Calculated properties

Task: estimate the derived from Eliashberg theory (on r2SCAN's linear response, with PBEsol's spin-orbit correction) result for AuSb (P63/mmc) (spin-orbit: if heavy).
Answer: μ₀H_c(0 K) 27 mT

Q: What does r2SCAN+rVV10 give for SrNi2Sn2 (P4/nmm)?
A: The plasma frequency anisotropy ωp,mid/ωp,max along the principal axes is 1, the flat-surface solar absorptance is 39 %, the visible light transmittance of a film 10 nm thick is 44 %, the Q_LSP (−ε′/ε″) at 633 nm is 0.64, the R at 633 nm is 59 % and the polarised reflectance contrast ΔR at 633 nm is 4 points.

Q: What does r2SCAN+rVV10 with independent particles and HSE06's gap, at 589 nm give for KCuS (Pnma, no. 62) (gap: HSE06, wavelength: 589, thickness: 500)?
A: The real part of the refractive index at 589 nm (provided the direct gap exceeds the photon energy) is 2.07 and the Δn at 589 nm (for hν < direct Eg) is 0.490.

Task: estimate the r2SCAN meta-GGA result for Ta3Mo5 (Immm, no. 71).
Answer: V/N 16.4 Å³ per atom

Task: estimate the r2SCAN, from the optical spectrum result for Sc5Sb4Se (Immm, no. 71).
Answer: ħω_p (Drude) 3.05 eV

Q: What does r2SCAN+U give for BeGa2O4 (Pnma, no. 62)?
A: The net spin moment is 0.00 Bohr magnetons per atom.

Task: estimate the r2SCAN meta-GGA result for YVO2(SeO3)2 (P21/c, no. 14).
Answer: elastic shear modulus 20 GPa and modulus of elasticity in tension 50 GPa

Q: What does HSE06+D3 give for ZrGeO3 (R-3, no. 148) (remark: with a line 83% as strong at 413 cm⁻¹)?
A: The ν (strongest IR line, HSE06) is 246 cm⁻¹.

Task: estimate the r2SCAN meta-GGA result for Ba4Sn2Bi5 (P2/m, no. 10).
Answer: plasma frequency anisotropy ωp,mid/ωp,max along the principal axes 0.92, flat-surface solar absorptance 49 %, visible light transmittance of a film 10 nm thick 37 %, Q_LSP (−ε′/ε″) at 633 nm 0.04, R at 633 nm 48 % and polarised reflectance contrast ΔR at 633 nm 32 points

Q: What does r2SCAN+rVV10 give for Sr2OTe (P4/nmm)?
A: The elastic shear modulus is 21 GPa and the modulus of elasticity in tension is 56 GPa.

Task: estimate the r2SCAN+rVV10 result for the (032) surface plane of Na2ZnGeO4 (Pc, no. 7) (remark: may be polar).
Answer: surface energy 0.88 J m⁻²

Q: What does DFT (PBEsol) give for Mn2CoGe3 (Cmmm, no. 65)?
A: The phonon-limited current spin polarization P, maximized over direction is 0.00 %, the magnitude of the mean spin polarization P of the phonon-limited conductivity is 0.00 % and the phonon-limited resistivity along the most conductive direction at room temperature is 18.43 μΩ-cm.

Q: What does r2SCAN meta-GGA give for Nb3Si2 (P4/mbm, no. 127)?
A: The bulk modulus K is 203 GPa.

Q: What does r2SCAN meta-GGA give for Fe7Co (Im-3m, no. 229)?
A: The heat of formation is -0.06 eV/atom.

Q: What does derived from displacements and Berry phases for the dielectric response (r2SCAN) give for Sr2Mn2O5 (Pbam, no. 55)?
A: The lowest IR-active phonon frequency is 144 cm⁻¹.

Task: estimate the r2SCAN meta-GGA result for the (112) surface plane of Fe2Pt (I41/amd, no. 141).
Answer: surface energy 2.13 J m⁻²